Calculated properties

compound & expt. & method & remark & result \\
\hline
bismite-structured Bi$_2$O$_3$ ($\bar{1}$01)–Rh (001) interface & - & r2SCAN+rVV10 with HSE06 band edges & - & n-type Schottky barrier height 1.65 eV \\
Ti$_5$Si$_3$ (10$\bar{1}$0) [P6$_3$/mcm] contact on BaSb$_2$O$_6$ (10$\bar{1}$1) [P$\bar{3}$1m] & - & r2SCAN+rVV10 with HSE06 band edges & this method failed a lab check: a barrier's change between two metals on one substrate & n-type Schottky barrier height 0.283 eV; p-type Schottky barrier height 4.58 eV \\
CoSi (100) [P2$_1$3] contact on Ca$_4$Sb$_2$O (001) [I4/mmm] & - & r2SCAN+rVV10 with HSE06 band edges & this method failed a lab check: a barrier's change between two metals on one substrate & n-type Schottky barrier height 0.537 eV; p-type Schottky barrier height 0.827 eV \\
Nb(110) on HfO2(210) (polar orthorhombic hafnia structure) & - & r2SCAN+rVV10 with HSE06 band edges & - & n-type Schottky barrier height 1.81 eV \\
scheelite-structured CaWO$_4$ (001)–Ir (111) interface & - & r2SCAN+rVV10 with HSE06 band edges & - & n-type Schottky barrier height 1.66 eV \\
TiSi (110) [Pnma] contact on LuNiSb (110) [F$\bar{4}$3m] & - & r2SCAN+rVV10 with HSE06 band edges & this method failed a lab check: a barrier's change between two metals on one substrate & n-type Schottky barrier height 0.230 eV; p-type Schottky barrier height 0.114 eV \\
TiN (100) [Fm$\bar{3}$m] contact on SmSI (0001) [R$\bar{3}$m] & - & r2SCAN+rVV10 with HSE06 band edges & this method failed a lab check: a barrier's change between two metals on one substrate; 4f levels left out & n-type Schottky barrier height 0.397 eV; p-type Schottky barrier height 2.78 eV \\
ML MoSi$_2$N$_4$ in contact with ZrSiSe & - & r2SCAN+rVV10 with HSE06 band edges & this method failed a lab check: a barrier's change between two contacts, against spectra & n-type Schottky barrier height 1.33 eV; p-type Schottky barrier height 1.05 eV \\
CoSi$_2$ (111) [Fm$\bar{3}$m] contact on AlGaAs$_2$ (112) [P$\bar{4}$m2] [zincblende (110)] & - & r2SCAN+rVV10 with HSE06 band edges & this method failed a lab check: a barrier's change between two metals on one substrate & n-type Schottky barrier height 0.663 eV; p-type Schottky barrier height 1.09 eV \\
Pt (100) [Fm$\bar{3}$m] contact on LaSF (001) [P4/nmm] & - & r2SCAN+rVV10 with HSE06 band edges & this method failed a lab check: a barrier's change between two metals on one substrate & n-type Schottky barrier height 0.0236 eV; p-type Schottky barrier height 2.33 eV \\
I41/amd Sn(100) on P-43m Cu3TaTe4(110) & - & r2SCAN+rVV10 with HSE06 band edges & this method failed a lab check: a barrier's change between two metals on one substrate & n-type Schottky barrier height 0.935 eV; p-type Schottky barrier height 0.698 eV \\
ML SnSe in contact with HfN (100) & - & r2SCAN+rVV10 with HSE06 band edges & the sheet didn't stay whole; this method failed a lab check: a barrier's change between two contacts, against spectra & n-type Schottky barrier height 0.114 eV; p-type Schottky barrier height 1.43 eV \\
V$_2$C (111) [Pbcn] contact on HoAuSn (100) [F$\bar{4}$3m] & - & r2SCAN+rVV10 with HSE06 band edges & this method failed a lab check: a barrier's change between two metals on one substrate; 4f levels left out & n-type Schottky barrier height 0.151 eV; p-type Schottky barrier height -0.111 eV \\
Co$_2$Si (001) [Pnma] contact on CsBr (110) [Pm$\bar{3}$m] & - & r2SCAN+rVV10 with HSE06 band edges & this method failed a lab check: a barrier's change between two metals on one substrate & n-type Schottky barrier height 2.11 eV; p-type Schottky barrier height 3.46 eV \\
NiSi$_2$/In$_2$AsP (001) stack & - & r2SCAN with HSE06 band edges & this method failed a lab check: a barrier's change between two contacts on one III–V crystal; this method failed a lab check: a barrier's change between two nitrides or other such compounds on Si or Ge & n-type Schottky barrier height 0.157 eV; p-type Schottky barrier height 0.594 eV \\
FeCo (110) [Pm$\bar{3}$m] contact on KLaTe$_2$ (11$\bar{2}$0) [R$\bar{3}$m] & - & r2SCAN+rVV10 with HSE06 band edges & this method failed a lab check: a barrier's change between two metals on one substrate & n-type Schottky barrier height 0.451 eV; p-type Schottky barrier height 1.51 eV \\
NbN (100) [Fm$\bar{3}$m] contact on YBO$_3$ (100) [Cmcm] & - & r2SCAN+rVV10 with HSE06 band edges & this method failed a lab check: a barrier's change between two metals on one substrate & n-type Schottky barrier height 2.89 eV; p-type Schottky barrier height 4.23 eV \\
LaPd$_3$ (111) [Pm$\bar{3}$m] contact on InGaO$_3$ (0001) [P6$_3$/mmc] & - & r2SCAN+rVV10 with HSE06 band edges & this method failed a lab check: a barrier's change between two metals on one substrate & n-type Schottky barrier height -0.0529 eV; p-type Schottky barrier height 3.35 eV \\
scheelite-structured CaMoO$_4$ (001)–Au (111) interface & - & r2SCAN+rVV10 with HSE06 band edges & - & n-type Schottky barrier height 1.15 eV \\
ThN (100) [Fm$\bar{3}$m] contact on Ag$_3$PO$_4$ (100) [P$\bar{4}$3n] & - & r2SCAN+rVV10 with HSE06 band edges & this method failed a lab check: a barrier's change between two metals on one substrate & n-type Schottky barrier height 0.116 eV; p-type Schottky barrier height 1.65 eV \\
Ru/InP (110) stack & Ru on InP: Schottky barrier for holes 0.85 eV ((100) face, p-type, in hydrogen atmosphere) & r2SCAN with HSE06 band edges & this method failed a lab check: a barrier's change between two contacts on one III–V crystal; this method failed a lab check: a barrier's change between two nitrides or other such compounds on Si or Ge & n-type Schottky barrier height 0.0588 eV; p-type Schottky barrier height 1.28 eV \\
V (111) [Im$\bar{3}$m] contact on WS$_2$ (0001) [P6$_3$/mmc] & - & r2SCAN+rVV10 with HSE06 band edges & this method failed a lab check: a barrier's change between two metals on one substrate & n-type Schottky barrier height 0.626 eV; p-type Schottky barrier height 0.878 eV \\
Mg (10$\bar{1}$1) [P6$_3$/mmc] contact on KSnAs (10$\bar{1}$0) [P6$_3$mc] & - & r2SCAN+rVV10 with HSE06 band edges & this method failed a lab check: a barrier's change between two metals on one substrate & n-type Schottky barrier height 0.649 eV; p-type Schottky barrier height 0.212 eV \\
Ta$_2$Zr$_2$O$_9$ on a 4H-SiC substrate & - & r2SCAN with hybrid band edges & a learned potential made the glass; this method failed a lab check: barrier for electrons & conduction band offset (CBO, Ta$_2$Zr$_2$O$_9$ relative to 4H-SiC) 0.323 eV \\